Within DD-r2SCAN, Ni_Zr in baddeleyite (zirconium(IV) oxide) (total spin moment of 2 μB in the -2 charge state and 1 μB in the -3 charge state) is found to have a mass-weighted displacement ΔQ between charge states -2 and -3 of 7.64 amu^½ Å and a maximum ionic displacement between the -2 and -3 charge states of 0.92 Å. The B_Ge–V_Ge pair in germanium-I (total spin moment of 1 μB in the -2 charge state and 0 μB in the -3 charge state) was studied in HSE06 (remark: the pair isn't bound at some charges; less sure for a partly filled level; depends on the cell's size), where its mass-weighted displacement ΔQ between charge states -2 and -3 equals 1.70 amu^½ Å and its maximum ionic displacement between the -2 and -3 charge states equals 0.07 Å. Hg on Mg's site in MgO (Fm-3m) (net spin 1 μB at charge +1 and 0 μB at charge 0) was studied in HSE06, where its mass-weighted displacement ΔQ between charge states +1 and 0 equals 1.23 amu^½ Å and its maximum ionic displacement between the +1 and 0 charge states equals 0.11 Å. Fe on Ga's site next to interstitial H in wurtzite GaN (P63mc) (net spin 5 μB at charge +1 and 4 μB at charge 0, in a metastable form at charge 0) was studied in r²SCAN, where its mass-weighted displacement ΔQ between charge states +1 and 0 equals 2.88 amu^½ Å and its maximum ionic displacement between the +1 and 0 charge states equals 0.30 Å. Within HISS, Au_i in zinc blende gallium monoarsenide (F-43m, #216) (total magnetic moment 1 μB for q = 0 and 0 μB for q = -1, metastable configuration at q = -1) (remark: one charge is never the lowest (negative U)) is found to have a mass-weighted displacement ΔQ between charge states 0 and -1 of 6.43 amu^½ Å and a maximum ionic displacement between the 0 and -1 charge states of 0.45 Å. Within HSE06, the N_C–V_C pair in 4H-carborundum (P63mc, #186) (hexagonal and quasi-cubic C sites, net spin 0 μB at charge +1 and 1 μB at charge 0, metastable configuration at charge +1) is found to have a mass-weighted displacement ΔQ between charge states +1 and 0 of 1.63 amu^½ Å and a maximum ionic displacement between the +1 and 0 charge states of 0.22 Å. interstitial H near the interface of amorphous Al2O3 on amorphous Si3N4 (1.1 Å into the amorphous Si3N4 from interface 2, bonded to 1 O at charge +1, bonded to 1 Al + 1 Si at charge -1) was studied in HSE06 (remark: one site in one model; a metastable level; its depth differs with its charge; this method missed its lab check; includes rebonding), where its mass-weighted displacement ΔQ between charge states +1 and 0 equals 7.7 amu^½ Å. O_i in w-aluminium nitride (total spin moment of 1 μB in the +1 charge state and 0 μB in the 0 charge state) was studied in HISS (remark: the same atoms are lower as another defect), where its mass-weighted displacement ΔQ between charge states +1 and 0 equals 2.69 amu^½ Å and its maximum ionic displacement between the +1 and 0 charge states equals 0.40 Å.